Calculations on rhombohedral AlGa2InO6 in #146 (-1.5% equibiaxial strain in (0001), other strain components zero) with WC yield a mean electron mass of 0.26 electron masses.
With PW91, we obtain for rhombohedral Ge2O10Zr3 in #166 (2 GPa) a mean electron mass of 1.16 electron masses.
With LDA, we obtain for trigonal LaO6Sc2Y in #164 (+3% equibiaxial strain in (10-10), other strain components zero) a mean electron mass of 0.98 electron masses.
With LDA, we obtain for tetragonal Ga2N5Sc2Y in #119 a mean electron mass of 0.81 electron masses.
With r2SCAN, we obtain for tetragonal O3W in #129 ((100) biaxial strain, ε = -1.5%) (remark: doubtful) a mean electron mass of 0.27 electron masses. Experimentally, unstrained O3W (P21/c) has an electron mass of 0.9 m_e (298 K, approximate value).
With PBEsol, we obtain for a two-dimensional (2D) nanosheet of GaTe a mean electron mass of 0.27 electron masses.
With PBEsol, we obtain for rhombohedral GaIn3O6 in #146 ((0001) biaxial strain, ε = +2%) a mean electron mass of 0.15 electron masses.
Calculations on HfTiO4 in P2/c with PBE (remark: doubtful: the differences between the cells may be largely numerical noise or rounding) yield a mean electron mass of 3.48 electron masses.
With PBE, we obtain for rhombohedral AlIn3O6 in #146 a mean electron mass of 0.19 electron masses.
Calculations on orthorhombic InSeTeTl in #46 with PBE yield a mean electron mass of 0.44 electron masses.
With PBEsol, we obtain for rhombohedral CdPbSSe in #160 a mean electron mass of 0.21 electron masses.
Calculations on AlB3N2P2 in R3m with PBE yield a mean electron mass of 0.41 electron masses.
With GFN1-xTB (tight binding), we obtain for rhombohedral MoS4W in #160 ((0001) biaxial strain, ε = +1.2%) a mean electron mass of 0.81 electron masses.
With PBE, we obtain for tetragonal HfO4Zr in #115 a mean electron mass of 0.88 electron masses.
With PW91, we obtain for monoclinic Cd2MgO6Zn3 in #8 ((100) biaxial strain, ε = +1%) a mean electron mass of 0.14 electron masses.
Calculations on Ge2CO2 in I-4m2 with PBE+D3(BJ) yield a mean electron mass of 0.27 electron masses.
With LDA, we obtain for orthorhombic GeHf2O8Si in #44 a mean electron mass of 0.43 electron masses.
With PBE, we obtain for orthorhombic BaO2 in #62 (3 GPa) (remark: doubtful) a mean electron mass of 1.94 electron masses.
Calculations on orthorhombic KLaO6Ti2 in #38 (shear strain of +2.4% between the [001] and [100] directions) with PBE yield a mean electron mass of 1.00 electron masses.
With PBEsol, we obtain for α-Ge3N4 ((0001) biaxial strain, ε = -1%) a mean electron mass of 0.26 electron masses.
With PBEsol, we obtain for zinc blende GeSi (remark: doubtful: the k-points may have missed a band edge, or a crossing of bands) a mean electron mass of 0.27 electron masses.
With PBEsol, we obtain for paraelectric LiO3Ta ((0001) biaxial strain, ε = +3%) (remark: doubtful) a mean electron mass of 0.59 electron masses.
With r2SCAN, we obtain for tetragonal O9PbSr3Zr2 in #123 a mean electron mass of 0.37 electron masses.
Calculations on orthorhombic S2Zr in #29 (-1.5% uniaxial strain parallel to [100]) with rev-vdW-DF2 yield a mean electron mass of 0.84 electron masses.
With PBEsol, we obtain for monoclinic CrCuO2 in #12 ((001) biaxial strain, ε = -0.5%) a mean electron mass of 0.91 electron masses.
Calculations on orthorhombic CCdO3 in #62 (at the lattice parameters of SrCO3) with PBE yield a mean electron mass of 0.62 electron masses.
Calculations on pyrite-type RuS2 (9 GPa) with GLLB-SC yield a mean electron mass of 0.41 electron masses.
With rev-vdW-DF2, we obtain for hexagonal Ga2SSe in #187 a mean electron mass of 0.14 electron masses.
With PBE, we obtain for trigonal Al3As2Sb in #156 ((0001) biaxial strain, ε = -1.5%) a mean electron mass of 0.10 electron masses.
With vdW-DF, we obtain for h-BN ((0001) biaxial strain, ε = -1.5%) a mean electron mass of 0.54 electron masses.
With r2SCAN, we obtain for tetragonal AlLaO3 in #140 (shear strain of +3% between the [110] and [001] directions) a mean electron mass of 0.64 electron masses.
Calculations on tetragonal O8Ti3Zr in #115 ((110) biaxial strain, ε = -2.4%) with PBE yield a mean electron mass of 0.67 electron masses.